| crystal | space group | method | remark | result |
|---|---|---|---|---|
| Ba$_2$SrAl$_2$P$_4$ (barium strontium aluminum phosphide) | #12 | r2SCAN+rVV10 | - | average atomic basin volume of barium from Bader analysis 28.5 Å^3; average atomic basin volume of strontium from Bader analysis 18.3 Å^3; average atomic basin volume of aluminum from Bader analysis 6.9 Å^3; average atomic basin volume of phosphorus from Bader analysis 36.2 Å^3 |
| Ag$_4$InGa$_3$ intermetallic | #44 | DFT (r2SCAN) | - | spectral reflectance R(λ) at 450 nm 77 %; spectral reflectance R(λ) at 550 nm 79 %; spectral reflectance R(λ) at 633 nm 77 %; spectral reflectance R(λ) at 650 nm 77 % |
| Ca$_6$P$_2$NCl$_3$ | #12 | r2SCAN shifted to the HSE06 gap | - | calculated energy difference ΔE (absorption onset minus band gap) 0.30 eV; direct absorption edge (α = 10 μm⁻¹) 3.11 eV; α at 589 nm (direct transitions only) 0.00 per μm; ideal PCE at 0.5 μm absorber thickness (direct transitions only) 6.5 % |
| C15H14F2O3S | P-1 | r2SCAN+rVV10 | - | volume per atom 9.1 Å³/atom |
| Y3Sb2As | I4/mmm | r2SCAN+rVV10 | - | plasma energy 1.87 eV; root mean square (RMS) electron velocity on the Fermi surface 5.90 ×10⁵ m/s; figure of merit ρ$_{0λ}$ 85.1 ×10⁻¹⁶ Ω m²; minimum plasma frequency 1.80 eV; maximum Drude plasma frequency 2.00 eV; ρλ along the most favorable axis 74.6 ×10⁻¹⁶ Ω m² |
| Ti$_5$CrRh$_4$ intermetallic | #123 | r2SCAN + spin-orbit coupling | - | magnetocrystalline anisotropy constant -0.051 MJ/m³; MAE -0.047 meV per magnetic atom |
| Y$_2$PdSi$_3$ (yttrium palladium silicide) | #191 | DFT (r2SCAN) | metallic, and in good metals electrons carry most of the heat | B/G ratio 1.57; longitudinal elastic wave velocity (v$_l$) 6.21 km s⁻¹; sound velocity v$_T$ (shear mode) 3.64 km s⁻¹; v$_m$ 4.04 km s⁻¹; Debye temp. 447 K; minimum lattice thermal conductivity κ$_{min}$ 1.0 W m⁻¹ K⁻¹ |
| Cs$_2$RbWF$_6$ (cesium rubidium tungsten fluoride) | #225 | r2SCAN+U | - | width of the fully spin-polarized energy window below the VBM 4.05 eV; fully spin-polarised energy range at the bottom of the conduction band 0.27 eV |